{"compound": "Ca₂Ir₂InSn₃", "space_group": "Cm, #8", "system": "neutral native Sn interstitial, 32-atom cell", "method": "DFT-HSE06", "electronic density of states near the Fermi level (within about 0.4 eV) [states/eV per atom]": 0.283}
{"compound": "MgCuSb", "space_group": "Cmc2₁, #36", "system": "substitutional Se on the Sb site, 1 in 8", "method": "DFT-PBEsol", "electronic density of states near the Fermi level (within about 0.4 eV) [states/eV per atom]": 0.209}
{"compound": "BaPtIn3", "space_group": "P4/nmm", "system": "neutral Pt vacancy, 30-atom cell", "method": "rMS-RPBEl", "electronic density of states near the Fermi level (within about 0.4 eV) [states/eV per atom]": 0.487}
{"compound": "Ti2Sn", "space_group": "P63/mmc", "method": "TASK", "electronic density of states near the Fermi level (within about 0.4 eV) [states/eV per atom]": 0.664}
{"compound": "TaNb2N3", "space_group": "P-3m1", "system": "O substituting for N (site 4 of 4), 1 in 24", "method": "DFT-r2SCAN", "electronic density of states near the Fermi level (within about 0.4 eV) [states/eV per atom]": 0.156}
{"compound": "MnCoP₆", "space_group": "C2/m, #12", "method": "DFT-HSE06", "electronic density of states near the Fermi level (within about 0.4 eV) [states/eV per atom]": 0.058, "spin polarisation of the electronic states near the Fermi level [%]": -79.36, "largest atomic spin magnetic moment [μ_B]": 2.176}
{"compound": "Ba₄Mg₂RhCu", "space_group": "P6̄m2, #187", "system": "substitutional Au on the Cu site, 1 in 4", "method": "DFT-PBEsol", "electronic density of states near the Fermi level (within about 0.4 eV) [states/eV per atom]": 0.872}
{"compound": "La₂Ir₃PdAl₄", "space_group": "P4̄m2, #115", "system": "substitutional Pt on the Pd site, 1 in 4", "method": "r²SCAN+SOC", "electronic density of states near the Fermi level (within about 0.4 eV) [states/eV per atom]": 0.588}